DFT results

An O atom (neighbours Ga at 1.82 Å (which has 3 O), Zn at 1.98 Å (4 O), In at 2.11 Å (5 O); 3.37 Å from the defect) at an O vacancy (charge +1; the missing O was bonded to 1 In, 1 Ga and 1 Zn; nearest metals Ga at 1.9 Å, Zn at 2.3 Å, In at 2.6 Å, Zn at 3.0 Å and In at 3.5 Å) in amorphous In-Ga-Zn oxide (In:Ga:Zn = 4:2:3) was studied in r2SCAN (remark: a learned potential made the glass; it may ionize in a larger cell; this form is never the stable one in HSE06), where its s-orbital spin population in the atom's PAW sphere equals 0.005 electrons and its spin-up minus spin-down p occupancy of the atom's PAW sphere equals 0.055 electrons.
An H atom (neighbours Zn at 1.57 Å (which has 3 O); nearest O at 2.65 and 2.70 Å) with the most spin in its sphere at interstitial H (charge 0; as H on metal; nearest metals Zn at 1.6 Å, Ga at 3.5 Å, Ga at 4.1 Å, Ga at 4.2 Å and In at 4.4 Å) in amorphous InGaZnO4 of low density (4.75 g/cm³) was studied in r2SCAN (remark: a learned potential made the glass; this form is never the stable one in HSE06), where its s-orbital spin population in the atom's PAW sphere equals 0.173 electrons.
Within r2SCAN, an O atom (neighbours Zn at 1.95 Å (which has 4 O), In at 2.09 Å (5 O), In at 2.11 Å (5 O); 2.64 Å from the defect) at an O vacancy (charge +1; the missing O was bonded to 2 In and 1 Zn; nearest metals In at 1.9 Å, In at 2.0 Å, Zn at 2.1 Å, Zn at 3.4 Å and Zn at 3.4 Å) in amorphous In-Zn oxide (In:Zn = 1:1) (remark: a learned potential made the glass; it may ionize in a larger cell; this form is never the stable one in HSE06) is found to have a s-orbital spin population in the atom's PAW sphere of 0.006 electrons and a spin-up minus spin-down p occupancy of the atom's PAW sphere of 0.032 electrons.
Within r2SCAN, an O atom (neighbours Ga at 1.86 Å (which has 4 O), Ga at 1.88 Å (3 O), In at 2.27 Å (6 O); 3.26 Å from the defect) at an O vacancy (charge +1; the missing O was bonded to 2 Ga and 1 Zn; nearest metals Ga at 1.8 Å, Zn at 2.1 Å, Ga at 2.2 Å, Zn at 2.8 Å and Ga at 3.2 Å) in amorphous In-Ga-Zn oxide (In:Ga:Zn = 2:3:1) (remark: a learned potential made the glass; it may ionize in a larger cell; this form is never the stable one in HSE06) is found to have a s-orbital spin population in the atom's PAW sphere of 0.007 electrons and a spin-up minus spin-down p occupancy of the atom's PAW sphere of 0.046 electrons.